LDA run on MgCdSe₂ (No. 123) finished: electronic density of states near the Fermi level (within about 0.2 eV) = 0.150 states/eV per atom, Fermi velocity averaged over the Fermi surface = 3.708 10⁵ m/s, G_Hill = 38.78 GPa, polycrystalline Young's modulus (Hill) = 99.15 GPa, elastic stiffness constant C11 = 125.2 GPa, elastic stiffness constant C12 = 53.01 GPa
r2SCAN-L run on MnPt₃Pd (No. 44) (remark: not the ground state) finished: electronic density of states near the Fermi level (within about 0.2 eV) = 1.107 states/eV per atom, spin polarization ratio near the Fermi energy = 17.97 %, largest local magnetic moment (spin contribution) = 3.852 Bohr magnetons
r2SCAN run on ThFe₂Si₂ (No. 139), ε_[100] = -3.6%, uniaxial finished: electronic density of states near the Fermi level (within about 0.2 eV) = 0.616 states/eV per atom, strain-induced change in total energy = 13.85 meV/atom, uniaxial stress (tension positive) = -7.797 GPa
vdW-DF-C09 run on SrIr₂Si₂ (No. 139), ε_[100] = -3%, uniaxial finished: electronic density of states near the Fermi level (within about 0.2 eV) = 0.294 states/eV per atom, strain-induced change in total energy = 11.26 meV/atom, uniaxial stress (tension positive) = -6.630 GPa
PBEsol run on AlNbCN (C2/m), on the lattice of VNbCN finished: electronic density of states near the Fermi level (within about 0.2 eV) = 0.237 states/eV per atom
PBEsol run on Ba2Zn7Sn (P-4m2), on the lattice of Ba2Zn7Al finished: electronic density of states near the Fermi level (within about 0.2 eV) = 0.684 states/eV per atom
LDA run on β-ditantalum nitride, biaxially strained by -1.5% in the (0001) plane finished: electronic density of states near the Fermi level (within about 0.2 eV) = 0.341 states/eV per atom, average in-plane normal stress (+ tensile, − compressive) = -7.834 GPa
OFR2 run on GaIn₄AsSb₄ (No. 160), +1.5% strain along the [0001] axis, no transverse cell relaxation finished: electronic density of states near the Fermi level (within about 0.2 eV) = 0.068 states/eV per atom
PBEsol run on B20 nickel monosilicide (No. 198), sheared by +1.5% between the [001] and [110] axes finished: electronic density of states near the Fermi level (within about 0.2 eV) = 0.331 states/eV per atom, strain-induced change in total energy = 0.619 meV/atom, shear stress = 1.107 GPa
HISS run on TiRhPtCu (No. 47), under 4.5 GPa pressure finished: electronic density of states near the Fermi level (within about 0.2 eV) = 0.134 states/eV per atom
BEEF-vdW run on VNiGe (P-6m2) finished: electronic density of states near the Fermi level (within about 0.2 eV) = 1.077 states/eV per atom, Fermi velocity averaged over the Fermi surface = 1.802 10⁵ m/s
r2SCAN run on WCo₇ (No. 225), +2% biaxial strain in (001), no Poisson relaxation finished: electronic density of states near the Fermi level (within about 0.2 eV) = 1.075 states/eV per atom, spin polarization ratio near the Fermi energy = -13.22 %, largest local magnetic moment (spin contribution) = 2.086 Bohr magnetons
PBEsol run on AgPtAu₆ (No. 139), +2.25% biaxial strain in (110), no Poisson relaxation (remark: doubtful) finished: electronic density of states near the Fermi level (within about 0.2 eV) = 0.318 states/eV per atom, strain-induced change in total energy = 17.94 meV/atom
rev-vdW-DF2 run on Sc4TiCd5 (P4/mmm) finished: electronic density of states near the Fermi level (within about 0.2 eV) = 1.083 states/eV per atom, spin polarization ratio near the Fermi energy = 0.81 %, largest local magnetic moment (spin contribution) = 0.673 Bohr magnetons
BLYP run on TiRuCoCu (Pmmm) finished: electronic density of states near the Fermi level (within about 0.2 eV) = 0.854 states/eV per atom, Fermi velocity averaged over the Fermi surface = 3.098 10⁵ m/s, spin polarization ratio near the Fermi energy = -32.78 %, largest local magnetic moment (spin contribution) = 1.038 Bohr magnetons
PBEsol run on CuCo₅ (No. 65) finished: electronic density of states near the Fermi level (within about 0.2 eV) = 1.032 states/eV per atom, spin polarization ratio near the Fermi energy = -68.35 %, G_Hill = 103.6 GPa, polycrystalline Young's modulus (Hill) = 269.6 GPa, largest local magnetic moment (spin contribution) = 1.690 Bohr magnetons, VRH Poisson's ratio = 0.301
TASK run on MnTiMoCo (P4mm) (remark: doubtful) finished: electronic density of states near the Fermi level (within about 0.2 eV) = 0.555 states/eV per atom, Fermi velocity averaged over the Fermi surface = 4.033 10⁵ m/s, spin polarization ratio near the Fermi energy = -25.03 %, largest local magnetic moment (spin contribution) = 3.191 Bohr magnetons
SCAN+rVV10 run on Rb3OsO4 (I4/mmm) (remark: doubtful: the average over energy may be far from the value at the Fermi level itself, and can even change the other way) finished: electronic density of states near the Fermi level (within about 0.2 eV) = 0.662 states/eV per atom
PBEsol run on Ni3Sn2Sb (P4/mmm) (remark: doubtful) finished: electronic density of states near the Fermi level (within about 0.2 eV) = 0.450 states/eV per atom
WC run on LaMn₂GeSi (No. 107) finished: electronic density of states near the Fermi level (within about 0.2 eV) = 0.620 states/eV per atom, spin polarization ratio near the Fermi energy = -7.92 %, largest local magnetic moment (spin contribution) = 1.835 Bohr magnetons, magnetocrystalline anisotropy energy (positive for an easy axis) = 0.356 meV/atom, K_u = 3.363 MJ/m³, orbital moment of the most magnetic element = 0.044 Bohr magnetons
r2SCAN+rVV10 run on NbNiSi₃ (No. 65), ε_[001] = -1.6%, uniaxial finished: electronic density of states near the Fermi level (within about 0.2 eV) = 0.479 states/eV per atom, strain-induced change in total energy = 2.364 meV/atom, uniaxial stress (tension positive) = -3.276 GPa
r2SCAN-L run on Rh₂NiCuAl₄ (No. 38) finished: electronic density of states near the Fermi level (within about 0.2 eV) = 0.387 states/eV per atom
PBEsol run on TaNb₄C₅ (No. 166), under 6 GPa pressure finished: electronic density of states near the Fermi level (within about 0.2 eV) = 0.369 states/eV per atom
LDA run on LaMn2Sn2 (I4/mmm) (remark: not the ground state) finished: electronic density of states near the Fermi level (within about 0.2 eV) = 1.213 states/eV per atom, spin polarization ratio near the Fermi energy = -27.54 %, largest local magnetic moment (spin contribution) = 3.027 Bohr magnetons, magnetocrystalline anisotropy energy (positive for an easy axis) = 0.121 meV/atom, K_u = 0.865 MJ/m³, orbital moment of the most magnetic element = 0.038 Bohr magnetons